Computed values

| Compound | Symmetry | Method | Remark | Energy relative to the Fmm2 order [meV/atom] |
|---|---|---|---|---|
| Cu2CdGeS2Te2 | P1 | WC | doubtful: it includes the strain energy of another functional's geometry | 12.44 |
| Ag2SbGaTe4 | C2 | r2SCAN | - | 14.83 |